We ran r²SCAN on strontium hafnium zirconium oxide (Sr<sub>2</sub>HfZrO<sub>6</sub>) [P4/mcc, No. 124] and found that its E<sub>f</sub> is -3.6 eV/atom.

We ran optB88-vdW on a 2D form of ordered Sb<sub>2</sub>Se<sub>1.5</sub>S<sub>1.5</sub> [P2/m, No. 10] (1-layer) and found that its E<sub>f</sub> is -0.3 eV/atom.